DFT results

When a neutral aluminum vacancy defect in rhombohedral LaAu$_{4}$ZnAl$_{2}$ (R$\bar{3}$m, rhombohedral) (32-site supercell) is calculated with r2SCAN+SOC, the N(E) within ~0.4 eV of E$_{F}$ is 0.381 states/eV per atom. When the (110) surface of RhCo (I41/amd) (6.4 Å film) is calculated with r2SCAN+rVV10, the surface formation energy is 2.69 J/m2. We ran DFT-r2SCAN on the (110) facet of orthorhombic Sc$_{2}$Ag$_{3}$Ga$_{2}$ (Cmmm, orthorhombic) (thickness t = 12.0 Å) (remark: doubtful: the differences between the cells may be largely numerical noise or rounding) and found that its work function φ is 3.87 eV. We ran MS-PBEl on Cl substituting for O (site 4 of 6) in Ca2LaRuO6 (Pc) (1 in 24) (remark: not the ground state) and found that its total magnetization of the cell is 11 μB and its max. atomic spin moment m$_{s}$ is 2.026 μB. When the (110) facet of tetragonal Pt$_{4}$AuCu (P4/mmm, tetragonal) (thickness t = 9.8 Å) is calculated with vdW-DF3-opt2 (remark: doubtful: it includes the strain energy of another functional's geometry), the surface formation energy is 2.04 J/m2. We ran DFT-PBEsol on the (11$\bar{2}$0) facet of rhombohedral BaTiF$_{6}$ (R$\bar{3}$m, rhombohedral) (thickness t = 7.4 Å) and found that its conduction band minimum below the vacuum level is 4.37 eV. When Ca3LaY4C16 (I4mm) is calculated with PET-OMAD-S (machine-learned potential), the Hill shear modulus is 38.06 GPa, the VRH Young's modulus is 100.5 GPa, the highest Γ-point phonon frequency of the simulation cell is 1797 cm⁻¹, the mixing energy relative to LaYC$_{4}$ and CaYC$_{4}$ in the P4/nmm structure is 7.256 meV per atom and the Hill-averaged Poisson ratio is 0.320. We ran DFT-PBEsol on the (100) facet of tetragonal BaPt$_{2}$Al$_{2}$ (P4/nmm, tetragonal) (thickness t = 4.4 Å) and found that its surface formation energy is 0.92 J/m2. When TiTaNb3C4 (Cm) is calculated with DFT-HSE06, the calculated E$_{gap}$ is 0.00 eV. We ran DFT-PBEsol on a neutral carbon vacancy defect in beta-RbCO$_{2}$ (supercell size: 32 atoms, reference: pure elements) and found that its formation energy E$_{f}$ is 3.13 eV. When Zr substituting for Ta (site 1 of 2) in Bi4Ta2O11 (P-1) (1 in 4) is calculated with DFT-r2SCAN, the substitution energy is 0.66 eV. We ran DFT-r2SCAN on orthorhombic BaSrAu$_{4}$Al$_{2}$Sn$_{2}$ (Imma, orthorhombic) and found that its mean atomic volume is 23.8 Å^3/atom. When Cd substituting for Cu in CuCrO2 (Cmcm) (1 in 8) is calculated with MS1 (remark: doubtful: it includes the strain energy of another functional's geometry), the substitution energy is 1.30 eV. When Ca4Ga2N (I41/amd) is calculated with DFT-PBEsol, the bulk modulus B is 49 GPa. When monoclinic In$_{6}$GaAs$_{2}$PSb$_{4}$ (Cm, monoclinic) is calculated with PET-MAD-S 1.6+D3(BJ) (machine-learned potential), the Hill shear modulus is 24.15 GPa, the VRH Young's modulus is 62.49 GPa, the highest Γ-point phonon frequency of the simulation cell is 317.0 cm⁻¹, the mixing energy relative to In$_{6}$GaAs$_{3}$Sb$_{4}$ and In$_{6}$GaP$_{3}$Sb$_{4}$ in the Cm structure is -1.859 meV per atom, the Hill-averaged Poisson ratio is 0.293 and the Vickers hardness (empirical model) is 3.647 GPa. When the (100) facet of tetragonal Cd$_{2}$Hg$_{2}$ZnSe$_{5}$ (I$\bar{4}$m2, tetragonal) (thickness t = 4.2 Å) is calculated with DFT-r2SCAN, the surface formation energy is 0.24 J/m2. We ran DFT-HSE06 on substitutional sodium on the indium site in monoclinic In$_{2}$Si$_{2}$O$_{7}$ (C2/m, monoclinic) (1 of 6 replaced) and found that its calculated maximum gap around the Fermi energy is 3.688 eV, its calculated electronic gap between occupied and empty levels is 0.201 eV, its total magnetization of the cell is 2 μB and its max. atomic spin moment m$_{s}$ is 0.328 μB. We ran DFT-PBEsol on gold at a substitutional site in body-centered tetragonal In (1 of 32 replaced) and found that its average of the 12 shortest interatomic distances from the doping site is 3.205 Å and its lattice volume change on a per-atom basis is -1.302 %. When Sb substituting for P in HfZrAsP (P63mc) (1 in 8) is calculated with DFT-r2SCAN, the N(E) within ~0.4 eV of E$_{F}$ is 0.288 states/eV per atom. We ran HISS on a free-standing 2D crystal of monoclinic In$_{8}$Te$_{2}$Se$_{3}$S$_{3}$ (Cm, monoclinic) (number of layers: 2) (remark: doubtful) and found that its conduction band minimum below the vacuum level is 4.05 eV. We ran HSE12s on the (10-10) surface of Hf6GeAs2 (P-62m) (18.7 Å film) and found that its work function φ is 3.87 eV. When orthorhombic Fe$_{3}$Ni$_{2}$Pt$_{4}$ (Imm2, orthorhombic) is calculated with PBEsol+DMFT, the highest long-lived on-site d-electron moment in the paramagnetic (PM) phase is 2.577 μB and the max. instantaneous d moment is 2.810 μB. When a neutral N vacancy (next to 2 Ca, 3 Hf and 1 Sc) in CaScHf2N4 (Imma) (32-atom cell) is calculated with DFT-PBEsol, the N(E) within ~0.4 eV of E$_{F}$ is 0.188 states/eV per atom. When substitutional zirconium on the hafnium site (3-fold site) in hexagonal Hf$_{4}$SeS (P$\bar{6}$m2, hexagonal) (1 of 16 replaced) is calculated with DFT-r2SCAN, the substitution energy is -0.11 eV.